Simulation summary

Compound  Symmetry  Case  Functional  Remark  Result
SrCdBiH  P4/nmm  -  r2SCAN  doubtful: two programs disagree under PBEsol  lattice parameter c 9.279 Å
Hf4RuRh3  Amm2  -  r2SCAN  doubtful  lattice parameter c 19.54 Å
lead copper oxide PbCu2O3  Pmmn  -  r2SCAN  doubtful  lattice parameter c 3.940 Å
WBO4  I-4  -  r2SCAN  -  lattice parameter c 6.179 Å; theoretical density 4.553 g cm⁻³; mean NN distance 1.521 Å; mean interatomic distance between tungsten and its 4 nearest neighbouring atoms 1.830 Å
La2Pt2CuAuZn4  P-4m2  m/n superlattice, m = 1, n = 1  r2SCAN  doubtful  lattice parameter c 11.18 Å